First-principles data

At the DFT (PBEsol) level, the (100) surface of Hf2Au3 [P4/nmm] (3.5 Å film) shows a surface energy per unit area of 1.84 J m⁻².
At the DFT-LDA level, the (11-20) surface of Li2TiN2 [P-3m1] (9.1 Å film) (remark: doubtful: it includes the strain energy of another functional's geometry) shows a surface energy per unit area of 1.77 J m⁻².
According to r²SCAN+SOC, the (010) face of NbMo$_{5}$ [C2/m] (4.5-Å-thick slab) (remark: doubtful: it includes the strain energy of another functional's geometry) has a surface energy per unit area of 2.89 J m⁻².
According to r²SCAN+SOC, the (11-20) surface of SnGe4Se2Te3 [R3m] (4.1 Å film) (remark: doubtful: it includes the strain energy of another functional's geometry) has a surface energy per unit area of 0.18 J m⁻².
According to PET-MAD-S 1.6 (machine-learned potential), the (101) face of ScTe$_{4}$ [P4/mcc] (9.7-Å-thick slab) has a surface energy per unit area of 0.24 J m⁻².
According to PET-OMat-S (machine-learned potential), the (100) face of Rh$_{2}$Sb [Pnma] (8.5-Å-thick slab) has a surface energy per unit area of 1.08 J m⁻².
At the TM level, the (110) face of HfPdCuIn [F$\bar{4}$3m] (11.3-Å-thick slab) (remark: doubtful: it includes the strain energy of another functional's geometry) shows a surface energy per unit area of 1.92 J m⁻².
According to r2SCAN meta-GGA, the (11$\bar{2}$0) face of Cd$_{2}$Hg$_{2}$STe$_{3}$ [R3m] (6.7-Å-thick slab) has a surface energy per unit area of 0.21 J m⁻².